Computed values

Task: estimate the r2SCAN+D3(BJ)-ATM result for triclinic RbAlBrCl5 [P1] (remark: doubtful: it includes the strain energy of another functional's geometry).
Answer: enthalpy of mixing ΔH_mix from the P1 end members RbAlBr6 and RbAlCl6 -56.72 meV/atom